We ran HISS on interstitial H near the interface of orthorhombic HfO2(100) on amorphous SiO2 (6.4 Å into the amorphous SiO2 from interface 1, bonded to 1 O at charge +1, bonded to 1 Si at charge -1) (remark: one site in one model; a metastable level in HSE06; the H stays a proton, with its electrons on the stack's own atoms; the same calculation in HSE06 missed its lab check) and found that its transition level above valence band of orthorhombic HfO2 (+1/0) is 5.46 eV.